crystal; symmetry; functional; remark; E_f [eV per atom]
InCu₃O₂; P2, No. 3; PBEsol+D3; doubtful: it includes the strain energy of another functional's geometry; -0.3
Mg₂Cd₃Se₂Te₃; Imm2, No. 44; SevenNet-l3i5 (machine-learned potential); -; -0.7